r2SCAN+rVV10 gives hydroxyl-terminated bixbyite In2O3(111) (3.4 bridging OH nm⁻²) with an additional 1.1 HF nm⁻² adsorbed (1.78 nm² surface cell) (remark: a rebuilt layer, which a real surface needn't reach) a mean Bader charge (added F bonded to 1 In) of -0.79 e and a mean F-In bond length (added F bonded to 1 In) of 2.060 Å.
r2SCAN+rVV10 gives hydroxylated α-quartz SiO2(0001) (9.7 geminal silanols per nm²) with 9.7 OH per nm² exchanged for F (1.44 nm² surface cell) a mean Bader charge (added F bonded to 1 Si) of -0.86 e and a mean F-Si bond length (added F bonded to 1 Si) of 1.567 Å.
r2SCAN+rVV10 predicts that a reconstruction of the clean β-phase Ga2O3 (010) face, with 7.3 O removed per nm² and 2 Cl put in place of each (1.37 nm² surface cell) (remark: a rebuilt layer, which a real surface needn't reach) has a mean Bader charge (added Cl bonded to 2 Ga) of -0.58 e and a mean Cl-Ga bond length (added Cl bonded to 2 Ga) of 2.347 Å.